Simulation summary

Calculations on C2/m HgCdO2(11-1) on P21/c SrNb2O6(011) with r2SCAN+rVV10 yield a work of separation of 0.757 J/m², a shortest distance across of 2.12 Å and an interface dipole of 0.307 eV.

With r2SCAN+rVV10, we obtain for a film of tungsten diselenide (0001) on germanium(100) a work of separation of 0.391 J/m², a shortest distance across of 2.91 Å and an interface dipole of -0.200 eV.

Calculations on a film of potassium azide (100) on hexagonal molybdenum ditelluride (0001) with r2SCAN+rVV10 yield a work of separation of 0.258 J/m², a shortest distance across of 3.46 Å and an interface dipole of -0.112 eV.

With r2SCAN+rVV10, we obtain for I4/mmm In(110) on Cmcm ZrGe2(010), fit 2 a work of separation of 1.72 J/m², a shortest distance across of 2.75 Å and a contact potential of -0.270 eV.

Calculations on a film of nickel(111) on copper(111) with r2SCAN+rVV10 yield a work of separation of 4.22 J/m², a shortest distance across of 2.48 Å and a contact potential of -0.0897 eV.

With r2SCAN+rVV10, we obtain for a film of yttrium antimonide (100) on lanthanum monoselenide (100) a work of separation of 1.48 J/m², a shortest distance across of 3.03 Å and a contact potential of 1.75 eV.

With r2SCAN+rVV10, we obtain for a film of tantalum diboride (0001) on gallium selenide (0001) (P63/mmc), fit 2 (remark: this method failed a lab check: work of separation) a work of separation of 1.54 J/m².

Calculations on Pm-3m KMgF3(110) on I-42d AgAlS2(101) with r2SCAN+rVV10 yield a work of separation of 1.14 J/m², a shortest distance across of 1.79 Å and an interface dipole of -1.56 eV.

With r2SCAN+rVV10, we obtain for a film of copper germanide (100) on gold(111) a work of separation of 2.18 J/m², a shortest distance across of 2.56 Å and a contact potential of -0.358 eV.

With r2SCAN+rVV10, we obtain for Fm-3m Al(111) on P21212 Pd7Se4(010), fit 4 a work of separation of 2.86 J/m², a shortest distance across of 2.35 Å and a contact potential of -0.702 eV.

With r2SCAN+rVV10, we obtain for a film of CuBSe2(101) on germanium(110) a work of separation of 1.09 J/m², a shortest distance across of 2.26 Å and an interface dipole of -0.0435 eV.

Calculations on a film of copper indium oxide (11-20) on cubic lead titanate (110), fit 2 with r2SCAN+rVV10 yield a work of separation of 1.48 J/m², a shortest distance across of 2.06 Å and an interface dipole of 0.843 eV.